Calculated properties

rev-vdW-DF2 gives SiH2I adsorbed on the silicon-terminated (112) face of tetragonal MoSi2 already covered with 12.1 oxygen atoms per square nanometer (1.24 nm² cell) (remark: this method missed its lab check on clean surfaces; the surface itself rearranges; the layer has a lower arrangement that the search missed; may include a further rebuilding of the surface) an energy of formation from SiH4(g), HI(g) and H2(g) of -1.19 eV and a change in adsorption energy relative to the clean surface (positive = weaker binding) of 0.52 eV.